DFT results

compound & space group & method & remark & energy of mixing from Zr2ZnIn and Zr2ZnGa in the I4/mmm structure [meV/atom] \\
\hline
GaInZn$_2$Zr$_4$ & No. 65 & MACE-MPA-0 (machine-learned potential) & doubtful & 9.761 \\